Calculated properties

With CAM-B3LYP, we obtain for Rb$_2$Be$_8$As$_5$P (P2/m, #10) (remark: doubtful: it includes the strain energy of another functional's geometry) an E$_{mix}$ (ref. RbBe$_4$P$_3$ and RbBe$_4$As$_3$, both R-3m) of 8.324 meV per atom.